Calculated properties

HSE06 predicts that Ga₂MgY₂ (P4/mbm) has a DOS within ~0.2 eV of E_F of 0.527 states/eV per atom.
BEEF-vdW predicts that the (101̄1) surface of Co₃Fe₂ (R3̄m) (4.2 Å slab) (remark: not the ground state) has a magnetic moment of 2.11 Bohr magnetons per atom.
r2SCAN predicts that Rh substituting for W (6-fold site) in La2W2O9 (P-1) (1 in 4) has a substitution energy E_sub of 8.33 eV.
PET-MAD-S 1.6 (machine-learned potential) gives neutral niobium on the titanium site (NbTi) in Nb₂Ti (I4/mmm) (27-atom cell, Nb-rich growth conditions) a ΔE_f of -0.10 eV.
r2SCAN predicts that the (010) surface of O₆ScSr₂Zr (P2₁/c) (5.8 Å slab) has a calculated band-gap energy of 0.00 eV.
r2SCAN predicts that hafnium at the yttrium position (HfY) in IrO₁₂Y₆ (R3̄) (1 in every 12 substituted) has a total magnetization of the cell of 5 Bohr magnetons and a maximum local spin moment of 1.548 Bohr magnetons.
PET-MAD-S 1.6 (machine-learned potential) predicts that Li2TlAsI6 (R-3) has an E_form of -0.92 eV per atom.
r2SCAN gives Mg6AuZn (C2/m) a DOS within ~0.4 eV of E_F of 0.313 states/eV per atom.